First-principles data

Al4Cr2Zr (space group I4/mmm, No. 139), neutral missing Cr atom (VCr), 28-site supercell / r2SCAN (remark: doubtful) / near-E_F spin polarization: 5.03 % / total magnetic moment per cell: 4.326 μ_B / largest atomic spin magnetic moment: 2.863 μ_B
ordered Ba0.75Sr0.25SbH (space group P1, No. 1) / PBEsol / average volume per atom: 27 Å^3/atom
Zn2CuAu (space group Pmmn, No. 59), (100)-oriented surface, 6.6 Å thick / PBEsol / workfunction: 4.7 eV
pyrite-type IrO2 / r2SCAN / unit-cell edge length a: 4.902 Å